According to rev-vdW-DF2, TaPt2Ag [P4/mmm] has a DOS within ~0.2 eV of EF of 0.639 states/eV per atom and an avg. Fermi velocity vF of 4.077 10⁵ m/s.
At the GAM level, PbZnSn2Sb4 [I-4] (at 4.5 GPa) shows a DOS within ~0.2 eV of EF of 0.482 states/eV per atom.
According to BEEF-vdW, ThCr2Si2-type Co₂SrSi₂ has a DOS within ~0.2 eV of EF of 0.496 states/eV per atom.
At the r2SCAN level, tetragonal Al₂Cu₂Zn₂ZrHf [P4̄m2, tetragonal] shows a DOS within ~0.2 eV of EF of 0.283 states/eV per atom.